crystal; method; shortest bond from adsorbate I to surface Pt [Å]; C-H bond length within the adsorbate [Å]; C-C bond length within the adsorbate [Å]; C-I bond length within the adsorbate [Å]
CH3CH2I adsorbed on the Pt(111) surface; rev-vdW-DF2; 2.70; 1.10; 1.50; 2.26